First-principles data

Al incorporated on the Ti sublattice in tetragonal PbTiO3 [P4mm, #99] (dopant-favourable growth limit, (Δμ_Al, Δμ_Ti) = (-6.62, -8.05) eV with respect to the elements) was studied in r2SCAN with HSE06 band edges (remark: not checked against measurements), where its formation energy in the -1 charge state with the Fermi level at the valence band maximum equals 1.71 eV and its E_form (EF at midgap) equals 0.18 eV.